formula; symmetry; theory; remark; result
(10-11)-oriented Zn2Ga4O7F surface; R3m; DFT-r2SCAN; -; surface energy per unit area 0.11 J/m2
Mg2Al3Si5; Pm; r²SCAN, for the best-conducting or the mean polarisation; above a zero of ε1 at 1.22 eV that is too damped to count; lowest plasmon energy for the most conductive or the average polarisation 15.81 eV